First-principles data

- α-cristobalite SiO2(101) with 2.4 OSiMe3 and 2.4 OH per nm², etch step (*O)Si(CH3)3 + HF(g) + NH3(g) → *OH + NH3(g) + SiF(CH3)3(g) (HF breaking the last Si-O back bond, with NH3 as the proton's relay), 1.63 nm² cell: RPBE//r²SCAN+rVV10 (remark: not checked against measurements; a proton is already shared or passed in the adsorbed state) pre-reaction coadsorption energy of both molecules, negative when bound -0.52 eV